Fe3W in Immm was studied in r²SCAN, where its CIELAB lightness equals 80, its colour parameter a* equals 1, its CIE b* equals 2 and its C* equals 2.
Within r²SCAN+rVV10, TaZr2Se6 in C2/m is found to have a rigidity modulus of 19.4 GPa, a Young's modulus (Y) of 49.4 GPa, a Poisson ratio (ν) of 0.27, a mass per unit volume of 6.21 g/cc, an inverse volume compressibility of 30.4 GPa and a universal elastic anisotropy index of 7.4.
In4BaI6 in Cm was studied in r²SCAN+rVV10, where its Ba 5p electron count per atom (filled states) equals 6.0, its normalized first moment of the occupied Ba 5p projected density of states about the VBM equals -13.62 eV, its In 5s electron count per atom (filled states) equals 1.9, its normalized first moment of the occupied In 5s projected density of states about the VBM equals -3.30 eV, its In 5p electron count per atom (filled states) equals 1.1 and its I 5p electron count per atom (filled states) equals 5.4.
SrNiTeO6 in P312 was studied in r²SCAN+U, where its energy separation between the two highest valence bands equals 0.02 eV.
PaO2I in Cmcm was studied in r²SCAN+rVV10 shifted to the HSE06 gap, where its refractive index n (λ → ∞) equals 2.22, its high-frequency dielectric constant ε_∞ equals 4.93, its n at 589 nm equals 2.36, its birefringence in the long-wavelength limit equals 0.215, its optical birefringence at 589 nm equals 0.331 and its Abbe value equals 9.2.
Within r²SCAN+U+rVV10, FeRbCl4 in Pnma is found to have a formation energy from the elements of -1.50 eV atom⁻¹.
Pd2ZrHf3 in P4mm was studied in r²SCAN (remark: metallic, and in good metals electrons carry most of the heat), where its Wiedemann–Franz estimate of κ_e at T = 300 K equals 35 W/m·K, its Pugh ratio (K/G) equals 2.49, its speed of longitudinal sound waves equals 4.24 km s⁻¹, its transverse sound velocity equals 2.17 km s⁻¹, its average sound velocity equals 2.43 km s⁻¹, its Θ_D equals 269 K and its minimum lattice thermal conductivity κ_min equals 0.66 W/m·K.
Within r²SCAN, MoSeBr in F-43m is found to have a volume per atom of 22.4 Å³ per atom.